1. HfO2 in Pca21, Mn on Hf's site: DFT (r2SCAN) (remark: this charge state isn't settled) Mn–O nearest-neighbour bond length for charge +3 1.64 Å, off-centre displacement of the Mn atom at charge +3 0.27 Å
2. cubic Y2O3 in Ia-3, Mn on Y's site, on the 8a site with 6 O neighbours at a mean 2.28 Å: hybrid DFT (HSE06) (remark: this charge state isn't settled) Mn–O nearest-neighbour bond length for charge -1 2.29 Å, off-centre displacement of the Mn atom at charge -1 0.00 Å
3. alpha-aluminum(III) oxide in R-3c, Mn-for-Al substitution: DD-RSH-CAM (remark: this charge state isn't settled) Mn–O nearest-neighbour bond length for charge -1 1.99 Å, off-centre displacement of the Mn atom at charge -1 0.18 Å
4. t-zirconium(IV) oxide, interstitial Mn atom: hybrid DFT (HSE06) (remark: this charge state isn't settled) Mn–O nearest-neighbour bond length for charge +7 1.82 Å, Mn–O nearest-neighbour bond length for charge +6 1.81 Å, Mn–O nearest-neighbour bond length for charge +4 1.84 Å, Mn–O nearest-neighbour bond length for charge +3 1.85 Å, Mn–O nearest-neighbour bond length for charge +2 2.06 Å, Mn–O nearest-neighbour bond length for charge +1 2.13 Å
5. B1 magnesium monoxide, Mn-for-Mg substitution: hybrid DFT (HSE06) (remark: this charge state isn't settled) Mn–O nearest-neighbour bond length for charge +2 1.93 Å, off-centre displacement of the Mn atom at charge +2 0.00 Å, Mn–O nearest-neighbour bond length for charge +1 1.94 Å, off-centre displacement of the Mn atom at charge +1 0.00 Å